Calculated properties

Li2CN2 (lithium carbodiimide) in I4/mmm, no. 139, -0.5% (001) biaxial strain / r2SCAN / hole mass (harmonic mean over directions): 1.150 m_e / energy relative to the unstrained cell: 0.213 meV/atom / mean in-plane stress, positive in tension: -0.354 GPa
rock salt barium monoxide in Fm-3m, no. 225, [001]–[110] shear strain: +1.5% / PBEsol (remark: doubtful) / hole mass (harmonic mean over directions): 0.980 m_e